Crystal & Space group & Case & Method & Result \\
\hline
monoclinic SnPtS$_{2}$Se$_{2}$ & C2/m & - & HSE06+D3 & cell parameter a 24.02 Å; lattice parameter b 3.670 Å; unit-cell parameter c 6.335 Å; density ρ 6.602 g cm⁻³; mean NN distance 2.449 Å; β angle of the conventional unit cell 105.1 degrees \\
tetragonal Ba$_{2}$Ag$_{4}$Sn$_{3}$Bi & P-4m2 & antimony at the tin position (4-fold site), sublattice concentration 1/12 & r²SCAN & cell parameter a 4.873 Å; unit-cell parameter c 11.59 Å; average distance from the dopant site to its 4 nearest neighbors 2.955 Å; atomic volume change ΔΩ/Ω$_{0}$ -0.001 % \\
monoclinic Sr$_{2}$ScZrO$_{6}$ & C2/m & nitrogen at the oxygen position (3-fold site), sublattice concentration 1/18 & r²SCAN & cell parameter a 10.04 Å; lattice parameter b 5.812 Å; unit-cell parameter c 5.819 Å; average distance from the dopant site to its 2 nearest neighbors 2.177 Å; atomic volume change ΔΩ/Ω$_{0}$ 0.473 % \\
Ta3MoN4 & P2/m & C substituting for N (next to 1 Mo and 5 Ta), 1 in 16 & r²SCAN & cell parameter a 5.001 Å; lattice parameter b 2.912 Å; unit-cell parameter c 5.820 Å; average distance from the dopant site to its 6 nearest neighbors 2.213 Å; atomic volume change ΔΩ/Ω$_{0}$ 0.431 % \\
LiNbO3-type zinc metatitanate & R3c & platinum at the zinc position, sublattice concentration 1/8 & HSE06 & cell parameter a 5.073 Å; unit-cell parameter c 13.85 Å; average distance from the dopant site to its 6 nearest neighbors 2.230 Å; atomic volume change ΔΩ/Ω$_{0}$ 1.926 % \\
TlBi2Cl7 & P-1 & In substituting for Tl, 1 in 4 & HSE06 & cell parameter a 7.362 Å; lattice parameter b 8.839 Å; unit-cell parameter c 11.00 Å; average distance from the dopant site to its 7 nearest neighbors 3.395 Å; atomic volume change ΔΩ/Ω$_{0}$ 0.004 % \\
trigonal ScCuSe$_{2}$ & P3m1 & - & r²SCAN & cell parameter a 3.916 Å; unit-cell parameter c 6.298 Å \\
NiAs-type aluminum phosphide & - & mercury at the aluminum position, sublattice concentration 1/18 & r²SCAN & cell parameter a 3.609 Å; unit-cell parameter c 5.765 Å; average distance from the dopant site to its 6 nearest neighbors 2.657 Å; atomic volume change ΔΩ/Ω$_{0}$ 2.081 % \\
orthorhombic Pd$_{11}$Au$_{4}$In$_{9}$ & Cmmm & - & r²SCAN & cell parameter a 14.16 Å; lattice parameter b 18.59 Å; unit-cell parameter c 3.179 Å \\
orthorhombic ordered Cd$_{0.6}$Hg$_{0.4}$Se & Imm2 & chlorine at the selenium position (site 1 of 3), 4% Cl doping & r²SCAN & cell parameter a 4.377 Å; lattice parameter b 21.79 Å; unit-cell parameter c 6.170 Å; average distance from the dopant site to its 4 nearest neighbors 2.946 Å; atomic volume change ΔΩ/Ω$_{0}$ 1.050 % \\
rhombohedral Ti$_{4}$TaV$_{3}$C$_{4}$ & R3m & - & r²SCAN & cell parameter a 5.970 Å; unit-cell parameter c 14.44 Å \\
monoclinic Hf$_{4}$Nb$_{2}$Al$_{3}$C$_{3}$ & C2/c & zinc at the aluminum position (site 2 of 2), sublattice concentration 1/6 & r²SCAN & cell parameter a 9.646 Å; lattice parameter b 5.576 Å; unit-cell parameter c 14.45 Å; average distance from the dopant site to its 12 nearest neighbors 3.085 Å; atomic volume change ΔΩ/Ω$_{0}$ 0.014 % \\
monoclinic InAl$_{2}$C & C2/m & - & GGA-PBEsol & cell parameter a 5.463 Å; lattice parameter b 3.154 Å; unit-cell parameter c 7.571 Å; density ρ 4.742 g cm⁻³; mean NN distance 2.229 Å; avg. distance from C to its 6 NNs 2.088 Å \\
YCoAl5 & P4/mmm & Fe substituting for Co, 25% Fe & r²SCAN & cell parameter a 4.182 Å; unit-cell parameter c 6.845 Å; average distance from the dopant site to its 8 nearest neighbors 2.440 Å; atomic volume change ΔΩ/Ω$_{0}$ 0.223 % \\
hexagonal trititanium aluminide & P6$_{3}$/mmc & tungsten at the titanium position, sublattice concentration 1/18 & r²SCAN & cell parameter a 5.757 Å; unit-cell parameter c 4.620 Å; average distance from the dopant site to its 12 nearest neighbors 2.842 Å; atomic volume change ΔΩ/Ω$_{0}$ -0.662 % \\
AuInCr4S8 & F-43m & - & r²SCAN & cell parameter a 10.22 Å \\
orthorhombic Ag$_{2}$SnSTe$_{2}$ & Cmc2$_{1}$ & - & HSE06 & cell parameter a 13.53 Å; lattice parameter b 7.600 Å; unit-cell parameter c 7.087 Å; density ρ 5.665 g cm⁻³; mean NN distance 2.601 Å; avg. distance from Sn to its 4 NNs 2.617 Å \\
PtSe$_{4}$ & - & antimony at the platinum position in a sheet, sublattice concentration 1/4 & r²SCAN & cell parameter a 5.062 Å; lattice parameter b 7.126 Å; separation of the outermost nuclei along the surface normal 4.140 Å; average distance from the dopant site to its 6 nearest neighbors 2.795 Å; relative change in area per atom 3.413 % \\
rhombohedral La$_{2}$Rh$_{3}$Ni & R-3m & gold at the rhodium position, sublattice concentration 1/12 & r²SCAN & cell parameter a 5.494 Å; unit-cell parameter c 12.57 Å; average distance from the dopant site to its 12 nearest neighbors 2.962 Å; atomic volume change ΔΩ/Ω$_{0}$ 1.184 % \\
monoclinic Sc$_{4}$H$_{11}$F & Cm & - & r²SCAN & cell parameter a 13.85 Å; lattice parameter b 3.292 Å; unit-cell parameter c 6.033 Å \\
trigonal ordered HfS$_{1.5}$Se$_{0.5}$ & P3m1 & arsenic at the sulfur position (site 1 of 6), 4.17% As doping & r2SCAN+D3(BJ) & cell parameter a 3.665 Å; unit-cell parameter c 23.76 Å; average distance from the dopant site to its 3 nearest neighbors 2.667 Å; atomic volume change ΔΩ/Ω$_{0}$ -0.104 % \\
monoclinic Sb$_{2}$SeTe$_{2}$ & C2/m & - & HSE06+D3 & cell parameter a 21.70 Å; lattice parameter b 4.177 Å; unit-cell parameter c 11.26 Å; density ρ 6.284 g cm⁻³; mean NN distance 2.907 Å; β angle of the conventional unit cell 116.1 degrees \\
monoclinic K$_{2}$CdSbH & P2$_{1}$/m & - & HSE06 & cell parameter a 7.517 Å; lattice parameter b 4.823 Å; unit-cell parameter c 8.490 Å; density ρ 3.545 g cm⁻³; mean NN distance 2.570 Å; β angle of the conventional unit cell 107.5 degrees \\
tetragonal MoPd$_{12}$Sn$_{3}$ & P4/mmm & antimony at the tin position (site 1 of 2), sublattice concentration 1/6 & r²SCAN & cell parameter a 3.977 Å; unit-cell parameter c 15.96 Å; average distance from the dopant site to its 12 nearest neighbors 2.829 Å; atomic volume change ΔΩ/Ω$_{0}$ 0.179 % \\
monoclinic Ag$_{2}$Zn$_{3}$Al$_{2}$ & C2/m & cadmium at the aluminum position, sublattice concentration 1/8 & r²SCAN & cell parameter a 8.694 Å; lattice parameter b 3.869 Å; unit-cell parameter c 6.600 Å; average distance from the dopant site to its 12 nearest neighbors 2.893 Å; atomic volume change ΔΩ/Ω$_{0}$ 0.723 % \\
monoclinic La$_{2}$Pd$_{2}$Au$_{3}$ & C2/m & - & r²SCAN & cell parameter a 10.07 Å; lattice parameter b 4.398 Å; unit-cell parameter c 7.281 Å \\
kotulskite (palladium monotelluride) & P6$_{3}$/mmc & chlorine at the tellurium position, sublattice concentration 1/16 & r²SCAN & cell parameter a 4.163 Å; unit-cell parameter c 5.759 Å; average distance from the dopant site to its 6 nearest neighbors 2.899 Å; atomic volume change ΔΩ/Ω$_{0}$ -0.551 % \\
rhombohedral HgInPSe & R3m & gallium at the indium position, 14.3% Ga doping & HSE06 & cell parameter a 4.207 Å; unit-cell parameter c 21.02 Å; average distance from the dopant site to its 4 nearest neighbors 2.422 Å; atomic volume change ΔΩ/Ω$_{0}$ -1.771 % \\
Hf5Te4 & I4/m & Mn substituting for Hf (13-fold site), 1 in 15 & r²SCAN & cell parameter a 10.67 Å; unit-cell parameter c 3.832 Å; average distance from the dopant site to its 13 nearest neighbors 3.254 Å; atomic volume change ΔΩ/Ω$_{0}$ 0.186 % \\
orthorhombic Cs$_{2}$AuSb & Cmcm & - & r²SCAN & cell parameter a 11.71 Å; lattice parameter b 8.001 Å; unit-cell parameter c 7.298 Å \\
monoclinic Mo$_{3}$N$_{2}$ & C2/c & - & r²SCAN & cell parameter a 8.669 Å; lattice parameter b 5.005 Å; unit-cell parameter c 5.969 Å \\
spinel zinc gallate & - & titanium at the zinc position, sublattice concentration 1/4 & r²SCAN & cell parameter a 8.381 Å; average distance from the dopant site to its 4 nearest neighbors 2.025 Å; atomic volume change ΔΩ/Ω$_{0}$ 1.927 % \\